First-principles data

intermetallic CoIr$_2$ (01$\bar{1}$2) (space group P$\bar{3}$m1) (slab: large) was studied in r²SCAN, where its energy of adsorption of H$_2$O (r²SCAN meta-GGA) equals -0.46 eV, its energy of adsorption of NH$_3$ (r²SCAN meta-GGA) equals -1.07 eV and its ΔE$_{ad}$(H$_2$O) − ΔE$_{ad}$(NH$_3$) from DFT with r²SCAN equals 0.61 eV.
Cd$_2$SCl$_2$ (space group P$\bar{3}$m1) was studied in HSE06+D3, where its formation energy equals -1.05 eV atom⁻¹.
A (111) slab of zvyagintsevite (PbPd$_3$) was studied in r²SCAN (remark: on (111), with the saddle 0.42 eV below the gas), where its energy barrier for dissociating gaseous H$_2$S on the surface (r²SCAN) equals 0.00 eV.
Within HSE06, ordered RuTe$_{0.25}$Se$_{1.75}$ (space group P2$_1$) is found to have a calculated E$_{gap}$ of 1.08 eV.
barium lanthanum oxide (Ba$_7$LaO$_8$) (space group Fm$\bar{3}$m) was studied in r²SCAN+rVV10, where its E$_{surf}$ for the lowest-energy termination of the most easily formed face equals 0.42 J/m2.
Y4ZrN5 (space group I4/m) was studied in r²SCAN (remark: 100% if the elements aren't told apart), where its area fraction of the dominant facet family in the Wulff shape equals 66 %.
Within r²SCAN, Li$_{31}$CuC$_{16}$N$_{32}$ (space group I$\bar{4}$2m) is found to have a mean atomic volume of 11.7 A^3/atom.
Al$_{16}$InAg$_{15}$Se$_{24}$S$_8$ (space group P1) (temperature: 300, carriers: electrons, doping: 19) was studied in r²SCAN, where its calculated E$_{CBM}$ − E$_{VBM}$ of the bands used equals 1.64 eV.
Within r²SCAN, Zr$_9$O$_2$N$_4$ (01$\bar{1}$3) (space group P$\bar{3}$c1) is found to have an E$_{surf}$ of 2.07 J/m2.
Within r²SCAN, SrZrTiTaN4 (space group No. 160) is found to have a bulk modulus B$_0$ of 224 GPa.
The (0001) surface of In2O3 (space group R-3) was studied in r²SCAN, where its E$_{surf}$ equals 1.42 J/m2.
NaNi2Pt4Au3 (space group R-3m) was studied in r²SCAN, where its shear elastic modulus equals 52 GPa and its Young's modulus (Y) equals 141 GPa.